Simulation summary

According to DFT (r2SCAN), substitutional B on the Al site at the Al-core 30° Shockley partial in AlAs (aluminium arsenide) in F-43m, cubic (Burgers vector 1/6⟨112⟩, line along ⟨110⟩, glide plane (111), core structure: glide set, with its core atoms paired along the line, one defect per 16.1 Å of line) has a nearest-neighbour distance of B in the bulk, charge state 0 of 2.17 Å, a Löwdin atomic charge on B in the bulk (q = 0) of -0.33 e and a V_rel in bulk (charge state 0) of -20.9 Å³.